DFT results

When Cl atom adsorption on the (111) surface of Cu (space group Fm-3m) (Cl in an hcp site at the close-packed B-type step (triangular microfacet) of unreconstructed vicinal (332), coordinated to 1 step-edge Cu and 2 terrace Cu, terrace width 11.7 Å, one Cl per 7.6 Å of step) is calculated with DFT (PBEsol) (remark: not checked against measurements; on a coarse k-mesh; may be a saddle), the energy relative to the most stable step site is 0.20 eV.